Computed values

Crystal & Space group & System & Method & Remark & Surface energy [J/m2] \\
\hline
CrGe & P6/mmm, hexagonal & (10-10) surface plane, thickness t = 5.7 Å & PET-OMat-S (machine-learned potential) & - & 1.7 \\
IrAl3 & P42/mnm, tetragonal & (100) surface plane, thickness t = 16.3 Å & r2SCAN+D3(BJ) & - & 2.3 \\
ZrNiSi2 & Cmcm, orthorhombic & (001) surface plane, thickness t = 3.8 Å & PBEsol & - & 1.8 \\
Nb5Ir4Rh & P4/mmm, tetragonal & (101) surface plane, thickness t = 8.4 Å & HSE06 & doubtful: it includes the strain energy of another functional's geometry & 2.9 \\
K2PdF3Br & Amm2 & (010) surface, 14.8 Å film & PBEsol & - & 0.4 \\
Sc3NiGa3Ge2 & P-62m, hexagonal & (10-10) surface plane, thickness t = 17.2 Å & SevenNet-0 (machine-learned potential) & - & 1.0 \\
TaNbWSi6 & Fmm2, orthorhombic & (100) surface plane, thickness t = 9.2 Å & r2SCAN+D3(BJ)-ATM+SOC & doubtful: it includes the strain energy of another functional's geometry & 2.4 \\
Hg2InSe & C2/m, monoclinic & (010) surface plane, thickness t = 10.2 Å & N12 & doubtful: it includes the strain energy of another functional's geometry & 0.2 \\
Sc2Te3 & Immm & (010) surface, 11.5 Å film & PET-OMAD-S+D3(BJ) (machine-learned potential) & - & 0.7 \\
LaScNiP2 & P63mc, hexagonal & (10-10) surface plane, thickness t = 3.5 Å & HSE06 & doubtful: it includes the strain energy of another functional's geometry & 1.6 \\
MnFeAs & F-43m, cubic & (110) surface plane, thickness t = 7.7 Å & PET-OMat-S (machine-learned potential) & - & 1.5 \\
Rb2Na3Br5 & C2/m, monoclinic & (010) surface plane, thickness t = 8.9 Å & LDA & doubtful: it includes the strain energy of another functional's geometry & 0.3 \\
Ru2CoAl3 & P4/nmm, tetragonal & (100) surface plane, thickness t = 4.1 Å & SevenNet-0 (machine-learned potential) & - & 2.2 \\
WRuNi2 & I4/mmm, tetragonal & (100) surface plane, thickness t = 5.4 Å & PBEsol & - & 3.3 \\
MnSnSb2O8 & Cmmm, orthorhombic & (010) surface plane, thickness t = 10.2 Å & r2SCAN & not the ground state & 0.7 \\
Sr2YS3 & P-3m1, trigonal & (11-20) surface plane, thickness t = 8.1 Å & HISS & doubtful: it includes the strain energy of another functional's geometry & 1.0 \\